Calculated properties

| Compound | Symmetry | Method | Result |
|---|---|---|---|
| monoclinic BF6K2 | Cm, #8 | DFT-HSE06 | largest absolute integrated magnetization in any F atomic sphere 0.48 Bohr magnetons |
| orthorhombic Ca2InSi2 | Cmmm, #65 | DFT-r2SCAN | partial DOS of Ca 3d states at EF per eV and Ca atom 0.30; partial DOS of In 5s states at EF per eV and In atom 0.099; partial DOS of In 5p states at EF per eV and In atom 0.39; partial DOS of Si 3p states at EF per eV and Si atom 0.25 |
| trigonal Be2H8K3Li | P-3m1, #164 | DFT-r2SCAN | ⟨q_Bader⟩(K) 0.81 e; ⟨q_Bader⟩(Li) 0.89 e; ⟨q_Bader⟩(Be) 1.61 e; ⟨q_Bader⟩(H) -0.82 e |
| cubic Co2GaV | Fm-3m, #225 | DFT-r2SCAN | C11 299 GPa; C12 168 GPa; C44 150 GPa |
| BaNd2O4 | Pnma | DFT-r2SCAN | average Bader volume per Ba atom 23.4 Å³; average Bader volume per Nd atom 16.9 Å³; average Bader volume per O atom 15.8 Å³ |
| Na3OsO4(OH)2 | P21/m | DFT-r2SCAN | separation of the two highest valence bands in the VBM spin channel 0.00 eV |
| orthorhombic Hf5In4Rh2 | Pbam, #55 | DFT-r2SCAN | real part of the relative permittivity at 633 nm 2.7; Im(ε) at 633 nm 26 |
| tetragonal RhRu4Ti5 | P4/mmm, #123 | DFT-r2SCAN | average Bader volume per Ti atom 9.2 Å³; average Bader volume per Ru atom 19.7 Å³; average Bader volume per Rh atom 19.7 Å³ |
| monoclinic Cl6CsKZn2 | C2/c, #15 | r2SCAN+rVV10 | VB1–VB2 splitting 0.00 eV |
| monoclinic Cl8Ge3K2 | C2/m, #12 | r2SCAN+rVV10 | Vzz at the K nucleus -1.27 ×10²¹ V/m²; asymmetry parameter of the electric field gradient at K 0.31; abs(CQ) for K 1.86 MHz; maximum potassium nuclear quadrupole resonance (NQR) frequency 0.943 MHz |
| FrFeF3 | C2/m | r2SCAN+U | ⟨q_Bader⟩(Fr) 0.94 e; ⟨q_Bader⟩(Fe) 1.57 e; ⟨q_Bader⟩(F) -0.84 e |
| La2Mg2Co | P4/mmm | DFT-r2SCAN | dNN(La–Co) 2.60 Å; dNN(Mg–Co) 2.61 Å; first-neighbor distance r(Mg–Mg) 3.67 Å |
| tetragonal RuSc2Sn | P4/mmm, #123 | DFT-r2SCAN | real part of the relative permittivity at 633 nm -0.81; Im(ε) at 633 nm 23 |
| monoclinic C3S3Sc2Y4 | C2/c, #15 | DFT-r2SCAN | electron effective mass along [100] 0.23 mₑ; electron effective mass along the b axis 0.25 mₑ; effective mass of electrons along the ab-plane normal 0.72 mₑ |
| hexagonal BaNi3Sn2 | P6_3/mmc, #194 | DFT-r2SCAN | DOS(EF) 0.62 per eV per atom |
| monoclinic ClISr | P2_1/m, #11 | r2SCAN+rVV10 | volume per atom 37 Å3/atom |